Computed values

* Ca4LaSe5, slab cut parallel to the (001) plane, ~15 Å slab cut parallel to {100} of the cubic parent structure, with Zn occupying the outermost Ca sites: r2SCAN (remark: doubtful) WF 5.2 eV
* CrGeO4 in I41md, (110) surface, 8.8 Å film: r2SCAN WF 7.1 eV
* SrMgGe3 in Cmcm, orthorhombic, (001) facet, 8.1-Å-thick slab: r2SCAN (remark: doubtful) WF 3.9 eV
* SrRu2SiP in I4mm, (100) surface, 8.2 Å film: HSEsol WF 3.9 eV
* Sc4NS in C2/m, monoclinic, (010) facet, 10.0-Å-thick slab: BEEF-vdW WF 3.3 eV
* CaSbF6 in R-3, rhombohedral, (10-10) facet, 8.7-Å-thick slab: SG4 WF 5.9 eV
* SrMg2Ag, (001) film, about 13 Å thick, with Li for the outermost Mg: PBEsol WF 2.8 eV
* Sc3Pd2In3 in P-62m, (10-10) surface, 6.4 Å film: r2SCAN+rVV10+SOC WF 3.8 eV
* V2GaC in R3m, (11-20) surface, 5.8 Å film: PBEsol WF 3.8 eV
* NbPtCu, slab cut parallel to the (11-20) plane, t ≈ 9 Å, outermost Cu atoms replaced with Ni: LDA WF 5.0 eV
* TiIrZnGa in F-43m, (110) surface, 12.9 Å film: r2SCAN WF 4.5 eV
* Pd4Ge in Cmmm, orthorhombic, (100) facet, 6.0-Å-thick slab: r2SCAN WF 4.8 eV